DFT results

SbSe₂ [C2/m, #12], start: r²SCAN, carriers: holes
functional: G₀W₀@r2SCAN, with spin-orbit coupling where it matters, averaged at 300 K, over all directions
average hole effective mass (G0W0): 0.34 m₀

Sc5Sn4 [Pnma], (101) surface
functional: r2SCAN
workfunction: 4.1 eV

Sr₂Ni₉Ga [Cmmm, #65]
functional: r2SCAN
formation energy from the elements: -0.1 eV atom⁻¹

CaCuSn3 [Cmmm], (131) surface
functional: RPBE
remark: on (131), N next to Ca and Sn, H to Ca and Cu
E_ads(dissociated NH₃, adjacent fragments, RPBE): 0.49 eV

AcTaO₄ [Cmc2₁, #36]
functional: G₀W₀@r2SCAN
minimum direct G0W0 band gap (r2SCAN starting point): 5.35 eV
difference between the direct and fundamental band gaps (G0W0 from r2SCAN): 0.11 eV

MoO2 [Pnma]
functional: r2SCAN+U
highest magnetic moment on any atom: 1.24 μB
saturation magnetic polarisation J_s: 0.65 T
abs(P(E_F)): 100 %
energy of the lowest non-ferromagnetic order relative to the ferromagnetic state: 22 meV per magnetic atom

Mo3Te4 [R-3]
functional: r2SCAN
K_0: 36 GPa

MgIrSn [Pnma, #62]
functional: r2SCAN
volumetric mass density: 8.98 g/cm3
formation energy with respect to competing phases: -2 meV/atom
E_coh per atom: 4.44 eV atom⁻¹
electronic DOS g(E_F): 0.35 per eV per atom

Ti16F [P-3m1], no spin
functional: r2SCAN
formation energy from the elements: -0.2 eV atom⁻¹

Ir₃Se₈ [R3̄, #148], (022̄1) slab
functional: r2SCAN+rVV10
specific surface energy: 1.0 J/m^2

V₃Ga₂C [P4₁32, #213]
functional: r2SCAN
shear modulus: 125 GPa
Young's modulus (Y): 311 GPa

Hf₅Si₃N [P6₃/mcm, #193]
functional: r2SCAN
K_0: 173 GPa

scheelite-type HfGeO₄
functional: the study of doping limits (r2SCAN, against HSE06's band edges)
depth of the n-type pinning level below the bottom of the conduction band: 1.31 eV
p-type doping limit above the VBM: 1.14 eV

SrMg₈Zn₁₅S₂₄ [P1, #1]
functional: r2SCANh
theoretical band gap in the presence of spin-orbit coupling: 3.82 eV
volumetric mass density: 3.33 g/cm3
formation energy with respect to competing phases: 47 meV/atom

BaCu₂O₂ [I4₁/amd, #141], (100) slab
functional: PBEsol
ionization potential (IP): 3.5 eV

Ba2RhGa [R3m]
functional: r2SCAN+rVV10
remark: the magnetic order is undecided
highest magnetic moment on any atom: 0.03 μB
saturation magnetic polarisation J_s: 0.03 T
abs(P(E_F)): 7 %